Calculated properties

formula	case	theory	remark	E_B(Ir 4f7/2) (E_F = 0, calibrated to one experimental line) [eV]	Ir 4f7/2 core-level shift with respect to the substrate line [eV]
Ir(111) with a quarter monolayer of O adsorbed at fcc hollows in a (2×2) pattern	surface Ir atom (bonded to 9 Ir, and to Cl of the adsorbate; 1.2 Å below the adsorbate-free surface's top heavy atom; one of 3 alike) beside reacted GeCl4 (split into ClGe (on Ir) and 3 × Cl (on Ir)), coverage 0.98 per nm²	PBEsol ΔSCF on r2SCAN+rVV10 geometries	its lab check passed, but had no case like this; other products may be lower	60.58	-0.23